First-principles data

Compound; System; Theory; Remark; Harmonic frequency [cm-1]
(101) surface of α-cristobalite SiO₂ with 4.9 Q³ silanols/nm²; "band of the O-H stretch of weakly hydrogen-bonded OH bonded to Si (the lower in wavenumber of 2 such; one mode per cell) at the reacting site after the step O-MoOCl3* + H2O → O-MoOCl2(OH)* + HCl (earlier: MoOCl4 binds at O-H and loses Cl as HCl), 1.6 nm² per periodic cell"; rev-vdW-DF2; "such values missed their lab check in r2SCAN+rVV10; the product may have lower forms"; 3527
hydroxylated α-Al₂O₃(0001) with a bridging OH density of 15.3 nm⁻²; "band of the O-H stretch of hydrogen-bonded OH bonded to two Al (the 4th highest in wavenumber of 4 such; one mode per cell) at the reacting site after the step O-H* + (O)2HfCl2* → (O)3HfCl* + HCl (earlier: HfCl4 binds at O-H and loses Cl as HCl, then the grafted group loses Cl as HCl to another O-H), 1.4 nm² per periodic cell"; rev-vdW-DF2; "such values missed their lab check in r2SCAN+rVV10; the product may have lower forms"; 3496